Computed values

Task: estimate the DFT (PBEsol) result for WMo7 [Fm-3m].
Answer: crystallographic density Dx 11.37 g/cm³, avg. NN distance rNN 2.806 Å, a-axis length 7.936 Å and ⟨d⟩ from the Mo site to its 12 NNs 2.806 Å

Q: What does TM give for Cs2IrF6 [Fm-3m, No. 225] (+1% biaxial strain in the (111) plane)?
A: The largest local spin magnetic moment μ_spin is 0.726 Bohr magnetons.